* CaBi$_{2}$ZrO$_{6}$ (space group #146), at a pressure of 3 GPa: DFT-LDA average high-frequency dielectric constant 5.708, directionally averaged long-wavelength refractive index 2.389, Δn (n$_{e}$ − n$_{o}$) -0.088
* ordered Mg$_{0.875}$Hg$_{0.125}$O (space group #166): DFT (PBEsol) average high-frequency dielectric constant 4.003, directionally averaged long-wavelength refractive index 2.001
* Bi$_{2}$InTe$_{3}$SeCl (space group #8): DFT (r2SCAN) average high-frequency dielectric constant 12.10, directionally averaged long-wavelength refractive index 3.479
* SrMgTi$_{2}$O$_{6}$ (space group #225): DFT (PBEsol) average high-frequency dielectric constant 6.405, directionally averaged long-wavelength refractive index 2.531, Δn (n$_{e}$ − n$_{o}$) 0.000